Calculated properties

crystal, space group, functional, ρ [g/cm³], signed distance to the hull of all other phases (positive above) [meV atom⁻¹]
BaNiCo3O8, #166, r2SCAN+U, 4.71, 48
NaLi2DyI6, #5, r2SCAN+rVV10, 4.37, 27